Simulation summary

low-density amorphous InGaZnO4 (5.53 g/cm³), O atom (bonded to 1 In and 3 Zn; 2.60 Å from the defect) at interstitial H (charge +1; as a hydroxyl; nearest metals Zn at 2.3 Å, Ga at 2.4 Å, Zn at 2.8 Å, Zn at 2.9 Å and Zn at 3.1 Å)
functional: LAK on r2SCAN geometries
remark: such values missed their lab check; a learned potential made the glass
C_Q (e²qQ/h) of ¹⁷O: -3.25 MHz